Calculated properties

Calculations on MgZn$_3$S$_2$Se$_2$ (11$\bar{2}$0) (space group P3m1, No. 156) (slab thickness = 6.0 Å) with r2SCAN+D3(BJ)-ATM yield a theoretical band gap of 2.90 eV.